Computed values

Within hybrid DFT (HSE06), triclinic PtTeBr2 (P-1) is found to have a calculated lowest direct bandgap of 1.52 eV. Within DFT (r2SCAN), TbNiSb2 (P4/nmm) (remark: 4f moments left out) is found to have a magnetic moment per atom of 0.0 μB per atom. trigonal Ta2BaO6 (P-31m) was studied in DFT (r2SCAN), where its magnetic moment per atom equals 0.0 μB per atom. Within DFT (r2SCAN), the orthorhombic RhCoAs(1 0 1) surface (Pnma) is found to have a surface formation energy of 1.2 J m⁻².